Mg₂ZrZn [P4mm]; r2SCAN meta-GGA; unscreened free-carrier plasma energy ħω_p: 4.41 eV; lowest principal unscreened plasma frequency: 2.72 eV; position of the lowest plasmon resonance: 13.31 eV; absorptance averaged over the solar spectrum in the opaque limit: 38 %; daylight transmission at 10 nm thickness: 16 %; energy width ΔE of the hyperbolic window: 0.00 eV
HgIn [R3̄m]; r2SCAN meta-GGA; unscreened free-carrier plasma energy ħω_p: 9.22 eV; lowest principal unscreened plasma frequency: 8.99 eV; position of the lowest plasmon resonance: 9.31 eV; quasi-static Q_LSPR (−ε_1/ε_2) at 633 nm: 1.2; absorptance averaged over the solar spectrum in the opaque limit: 17 %; daylight transmission at 10 nm thickness: 21 %
DyVB₄ [Pbam]; r2SCAN meta-GGA; unscreened free-carrier plasma energy ħω_p: 1.92 eV; lowest principal unscreened plasma frequency: 1.49 eV; position of the lowest plasmon resonance: 20.13 eV; absorptance averaged over the solar spectrum in the opaque limit: 50 %; daylight transmission at 10 nm thickness: 26 %; energy width ΔE of the hyperbolic window: 0.00 eV
ZrRhAu₂ [I4/mmm]; r2SCAN meta-GGA; unscreened free-carrier plasma energy ħω_p: 4.30 eV; lowest principal unscreened plasma frequency: 3.58 eV; position of the lowest plasmon resonance: 11.05 eV; absorptance averaged over the solar spectrum in the opaque limit: 49 %; daylight transmission at 10 nm thickness: 14 %; energy width ΔE of the hyperbolic window: 0.00 eV
Au₃InBi [P2₁/m]; r2SCAN meta-GGA; unscreened free-carrier plasma energy ħω_p: 5.39 eV; lowest principal unscreened plasma frequency: 5.21 eV; position of the lowest plasmon resonance: 10.79 eV; quasi-static Q_LSPR (−ε_1/ε_2) at 633 nm: 0.66; absorptance averaged over the solar spectrum in the opaque limit: 27 %; daylight transmission at 10 nm thickness: 19 %
Zr₅Si₂Bi₂ [Cmce]; r2SCAN meta-GGA; unscreened free-carrier plasma energy ħω_p: 2.16 eV; lowest principal unscreened plasma frequency: 1.65 eV; position of the lowest plasmon resonance: 17.07 eV; absorptance averaged over the solar spectrum in the opaque limit: 48 %; daylight transmission at 10 nm thickness: 30 %; energy width ΔE of the hyperbolic window: 0.00 eV
Mg₅Cu₄ [C2/m]; r2SCAN meta-GGA; unscreened free-carrier plasma energy ħω_p: 7.08 eV; lowest principal unscreened plasma frequency: 6.73 eV; position of the lowest plasmon resonance: 12.34 eV; quasi-static Q_LSPR (−ε_1/ε_2) at 633 nm: 0.67; absorptance averaged over the solar spectrum in the opaque limit: 23 %; daylight transmission at 10 nm thickness: 19 %
BaSr₅Au₄ [C2/m]; r2SCAN meta-GGA; unscreened free-carrier plasma energy ħω_p: 2.58 eV; lowest principal unscreened plasma frequency: 2.17 eV; position of the lowest plasmon resonance: 9.30 eV; quasi-static Q_LSPR (−ε_1/ε_2) at 633 nm: 1.2; absorptance averaged over the solar spectrum in the opaque limit: 37 %; daylight transmission at 10 nm thickness: 60 %